Q: What does BEEF-vdW give for Ta2WN3 (Cm)?
A: The enthalpy of formation is -0.72 eV atom⁻¹.

Q: What does MACE-MPA-0 (machine-learned potential) give for Ru$_3$CuAl$_4$ (Pmmm)?
A: The enthalpy of formation is -0.63 eV atom⁻¹.

Task: estimate the r²SCAN result for BaZrAs$_2$O$_8$ (P$\bar{3}$).
Answer: enthalpy of formation -2.38 eV atom⁻¹

Q: What does GGA-PBEsol give for Hf2Ti3Pt (R-3m)?
A: The enthalpy of formation is -0.46 eV atom⁻¹.

Q: What does r²SCAN+D3(BJ)-ATM give for CuVO$_3$ (Cmcm)?
A: The enthalpy of formation is -1.83 eV atom⁻¹.

Q: What does r²SCAN-L give for PdMn$_3$B$_2$ (Fmm2) (remark: doubtful: it includes the strain energy of another functional's geometry)?
A: The enthalpy of formation is -0.10 eV atom⁻¹.

Task: estimate the r²SCAN result for AgZn$_2$AlS$_3$O (Cm).
Answer: enthalpy of formation -1.13 eV atom⁻¹

Task: estimate the SCAN result for Mg$_4$LaCd (P4/mmm) (remark: doubtful: it includes the strain energy of another functional's geometry).
Answer: enthalpy of formation -0.12 eV atom⁻¹